Computed values

When the 119Sn Mössbauer effect in Ag2MnSnTe4 [I-42m] is calculated with r2SCAN+rVV10, the Sn isomer shift δ (vs. CaSnO3 or SnO2) is 1.97 mm/s, the Sn Mössbauer ΔE_Q is -0.11 mm/s, the EFG V_zz (Sn) is 1.35 ×10²¹ V/m² and the Sn quadrupolar asymmetry parameter η_Q is 0.12.